Simulation summary

crystal	symmetry	case	method	length of the most stretched F–F bond at 17.5% shear strain [Å]	length of the most stretched F–F bond at 21% shear strain [Å]	length of the most stretched F–F bond at 24.5% shear strain [Å]
strontium difluoride	Fm-3m	fluorite structure, (001)[100] shear, other stress components relaxed	r2SCAN	2.962	2.996	3.037